Computed values

| formula | space group | theory | remark | calculated band gap [eV] |
|---|---|---|---|---|
| AgCuIn10S16 | P-4m2 | HSE06 | - | 0.91 |
| Ra3MgTa2O9 | P-3m1, #164 | HSE06 | - | 4.95 |
| Tl2ThI4Cl2 | C2/m | r2SCAN+rVV10 | - | 3.22 |
| K2CeCrSe4 | P2/m, #10 | HSE06 | - | 1.30 |
| C7H6O3S | P21/c, #14 | HSE06 | - | 3.40 |
| Ba2Mg(PO4)2 | P21/c, #14 | r2SCAN | - | 5.41 |
| Tl3Ce2NpSe6 | C2/m, #12 | HSE06 | - | 2.01 |
| Sc2O(TeO3)2 | C2/c, #15 | HSE06 | - | 4.91 |
| NaTiVS3 | Cmcm, #63 | HSE06 | - | 0.30 |
| Sr2CoO4 | Cmce, #64 | r2SCAN+U | - | 0.78 |
| AgRuO3 | R-3 | HSE06 | - | 1.61 |
| C34H22S4 | C2/m | HSE06 | - | 1.25 |
| SiH4Te | Amm2 | HSE06 | - | 3.26 |
| CsNdGeI6 | P312, #149 | HSE06 | 4f levels left out | 3.49 |
| Ba2LaInSe4 | P2/m, #10 | HSE06 | - | 0.52 |
| Sc2MgZrO | P4/mmm, #123 | r2SCAN | - | 0.00 |
| CdGa2Cl8 | C2/m | r2SCAN+rVV10 | - | 4.28 |
| CaPt2InSi | P4/nmm | r2SCAN | - | 0.00 |
| Li3Ce2MnSe6 | C2/m, #12 | r2SCAN | - | 0.00 |
| ScPd4Au5 | P-1, #2 | r2SCAN | - | 0.00 |
| RbNa2SbO4 | I-42m, #121 | r2SCAN | - | 3.35 |
| ZnFeRhO4 | Imma, #74 | HSE06 | - | 2.31 |
| Li2Co3F8 | C2/m, #12 | HSE06 | - | 4.76 |
| K2NbO3F | I4mm | HSE06 | - | 3.06 |
| half-Heusler YPdSb | - | HSE06 | - | 0.44 |
| RbU(SO4)2 | P63/mmc, #194 | HSE06 | - | 3.30 |
| Mg2Pt8Sb | P4/mmm, #123 | r2SCAN | - | 0.00 |
| C12H12NaO12Sm | C2221, #20 | HSE06 | 4f levels left out | 3.78 |
| Zr2Se | P63/mmc, #194 | HSE06 | - | 0.00 |
| La2SnBi5 | Cmmm, #65 | r2SCAN+rVV10 | - | 0.00 |
| Sr2B2O5 | P21/c | HSE06 | - | 6.09 |
| CsCoFe2Cl8 | P-1, #2 | r2SCAN+U+rVV10 | - | 0.00 |